Computed values

Within DFT-PBEsol, AlScTl2F8 (I4/mmm) is found to have an energy of formation of -3.1 eV per atom.

Within revPBE+D3(BJ), Cd3Zn2S3Se2 (Cm) (remark: doubtful: it includes the strain energy of another functional's geometry) is found to have an energy of formation of -0.7 eV per atom.

Within DFT (LDA), MgTlCl3 (P6_3/mmc) (remark: doubtful: it includes the strain energy of another functional's geometry) is found to have an energy of formation of -1.6 eV per atom.

Within r²SCAN+rVV10, NbHfCN (R3m) (remark: doubtful: it includes the strain energy of another functional's geometry) is found to have an energy of formation of -1.4 eV per atom.

Sc2InAl2N5 (R-3m) was studied in DFT (LDA) (remark: doubtful: it includes the strain energy of another functional's geometry), where its energy of formation equals -1.5 eV per atom.

GaBP2 (R3m) was studied in MACE-MPA-0 (machine-learned potential), where its energy of formation equals -0.1 eV per atom.

MoO3 (P6/mmm) was studied in r²SCAN+rVV10, where its energy of formation equals -2.0 eV per atom. Experimentally, MoO3 (orthorhombic MoO3 type, Pnma) has a formation enthalpy of -180.3 kcal/mol (298 K).

Within PET-OMAD-S (machine-learned potential), GaIn2NAs2 (Imm2) is found to have an energy of formation of 0.0 eV per atom.